intermediate in the aqueous cleavage of the Si-Br bond of Si(SiH3)3-Br (a cluster model of silicon after a halogen's etch) by water, 6 further explicit waters, in pure water, associative path; at this point: adduct
functional: B3LYP-D4/C-PCM
Si-Br distance (bond to the leaving group): 2.900 Å
Si-O distance (new bond): 1.823 Å
angle between the new bond and the bond to the leaving group: 178 degrees

gas-phase ligand-exchange TS for ScBr3 + SiH2I2 → ScBr2I + SiH2BrI, singlet PES
functional: ωB97X-D3(BJ)
Si-Br distance (forming bond): 2.56 Å
Si-Br Mayer bond order (forming bond): 0.59